First-principles data

Formula  Case  Theory  Remark  Shortest bond from adsorbate C to surface H [Å]
CH2 on the Ru(0001) surface covered by one monolayer of H occupying fcc threefold hollows  coverage 0.99 per nm², intact  RPBE  a bond of the surface opens  1.11